Calculated properties

HSE06 gives SrCa3Zn2 (P4mm, #99) a formation energy per atom of -0.1 eV atom⁻¹.

SCAN gives Ba4Ge2SeS7 (P1, #1) (remark: doubtful: it includes the strain energy of another functional's geometry) a formation energy per atom of -1.7 eV atom⁻¹.

HSE06 predicts that Rh2Ni3 (Immm) (remark: doubtful: the cell isn't fully relaxed) has a formation energy per atom of -0.1 eV atom⁻¹.

MACE-MPA-0 (machine-learned potential) gives Ba2MgRh (R3m, #160) a formation energy per atom of -0.2 eV atom⁻¹.

HSE06 predicts that TaNi6Zn (P-6m2, #187) (remark: doubtful: it includes the strain energy of another functional's geometry) has a formation energy per atom of -0.1 eV atom⁻¹.

SevenNet-0+D3(BJ) (machine-learned potential) gives Y2AsPSe8 (C2) (remark: doubtful: it relaxed to a cell whose proportions differ from the given one's by over 8%) a formation energy per atom of -0.8 eV atom⁻¹.

r²SCAN predicts that HfV3CN3 (Amm2, #38) has a formation energy per atom of -1.2 eV atom⁻¹.

SCAN+rVV10 predicts that CdZnSi2P4 (I-4, #82) has a formation energy per atom of -0.3 eV atom⁻¹.

MS-PBEl predicts that Heusler MgNi2In (Fm-3m) has a formation energy per atom of -0.2 eV atom⁻¹.

HSE06 gives BaTiSe3 (P4mm, #99) a formation energy per atom of -1.6 eV atom⁻¹.

PBEsol gives Pt5Ag4 (I4/mmm, #139) a formation energy per atom of 0.0 eV atom⁻¹.

OFR2 gives TiAgZnAl (F-43m, #216) a formation energy per atom of -0.1 eV atom⁻¹.

r²SCAN predicts that Zr2VRe (R-3m) has a formation energy per atom of -0.2 eV atom⁻¹.

LAK gives Sc4SSeTe4 (Pm, #6) (remark: doubtful: it includes the strain energy of another functional's geometry) a formation energy per atom of -1.4 eV atom⁻¹.

mBEEF predicts that Hf3TiC2N2 (Cmmm, #65) (remark: doubtful: it includes the strain energy of another functional's geometry) has a formation energy per atom of -1.5 eV atom⁻¹.

SCAN predicts that TiNb3W2Al2 (I4mm, #107) (remark: doubtful: it includes the strain energy of another functional's geometry) has a formation energy per atom of -0.2 eV atom⁻¹.

HSE06 gives HfFe5S6 (P-31m, #162) (remark: not the ground state) a formation energy per atom of -0.6 eV atom⁻¹.

MACE-MPA-0 (machine-learned potential) gives Ta2Al (I4/mmm, #139) a formation energy per atom of -0.1 eV atom⁻¹. Measurements on Ta2Al (P42/mnm) find a formation enthalpy of -34.2 kJ/mol (298 K, Knudsen effusion mass spectrometry).

r²SCAN gives MgSnSe2 (P-3m1) a formation energy per atom of -0.8 eV atom⁻¹.

r²SCAN predicts that Cd5Se4Te (R-3m, #166) has a formation energy per atom of -0.6 eV atom⁻¹.

PBEsol gives SrMg2InGe (I4mm, #107) a formation energy per atom of -0.4 eV atom⁻¹.

PET-MAD-S 1.6 (machine-learned potential) predicts that NbPt2 (Immm, #71) has a formation energy per atom of -0.8 eV atom⁻¹.

MS-PBEl gives MoWGe2Si2 (Cmmm, #65) a formation energy per atom of -0.2 eV atom⁻¹.

r²SCAN gives LiBaSb (P63/mmc) a formation energy per atom of -1.2 eV atom⁻¹.

LDA predicts that Sc3Rh3Ge2Si (P-62m, #189) (remark: doubtful: it includes the strain energy of another functional's geometry) has a formation energy per atom of -1.1 eV atom⁻¹.

PBEsol predicts that Ti6Ga2P (P-62m, #189) has a formation energy per atom of -0.7 eV atom⁻¹.

LDA gives Hg4Cd3Se2Te5 (R3m, #160) (remark: doubtful: it includes the strain energy of another functional's geometry) a formation energy per atom of -0.2 eV atom⁻¹.

r²SCAN predicts that CuGeBi (F-43m, #216) has a formation energy per atom of 0.3 eV atom⁻¹.

MACE-MPA-0 (machine-learned potential) gives NbTiGe (I4/mmm) a formation energy per atom of -0.5 eV atom⁻¹.

LDA gives SrIr2B2 (Fddd, #70) a formation energy per atom of -0.6 eV atom⁻¹.

LAK predicts that InGa2P2As (Cm, #8) (remark: doubtful: it includes the strain energy of another functional's geometry) has a formation energy per atom of -0.5 eV atom⁻¹.

SCAN+rVV10 predicts that Ge2Si5C (Amm2, #38) has a formation energy per atom of 0.3 eV atom⁻¹.